Calculated properties

LiNpO4 (P21/c); r²SCAN+rVV10; magnetic moment: 0.00 μB/atom
Na2ScO2F (P-3m1); r²SCAN; magnetic moment: 0.00 μB/atom
LuZr<sub>3</sub> (No. 221); PBE; magnetic moment: 0.00 μB/atom
NaBa2VO5 (Cc); r²SCAN; magnetic moment: 0.00 μB/atom
LaPdBi (No. 194); r²SCAN+rVV10; magnetic moment: 0.00 μB/atom
Rb<sub>2</sub>NaAgH<sub>4</sub> (No. 82); r²SCAN; magnetic moment: 0.00 μB/atom
CeZrNi<sub>2</sub> (No. 59); r²SCAN (remark: the magnetic order is undecided); magnetic moment: 0.17 μB/atom
Pd<sub>7</sub>Sb (No. 225); r²SCAN; magnetic moment: 0.00 μB/atom
PaSb (No. 225); r²SCAN; magnetic moment: 0.00 μB/atom
NiAs-type iron monoantimonide; r²SCAN; magnetic moment: 0.00 μB/atom
LaTaC<sub>2</sub> (No. 129); r²SCAN; magnetic moment: 0.00 μB/atom
Hf<sub>2</sub>Ni<sub>2</sub>Sn (No. 136); r²SCAN; magnetic moment: 0.00 μB/atom
Cs2HgO2 (I4/mmm); r²SCAN+rVV10; magnetic moment: 0.00 μB/atom
NaBi<sub>2</sub>Te<sub>4</sub> (No. 166); r²SCAN; magnetic moment: 0.00 μB/atom
AuO (No. 12); r²SCAN; magnetic moment: 0.00 μB/atom
α2-trititanium aluminide; r²SCAN; magnetic moment: 0.00 μB/atom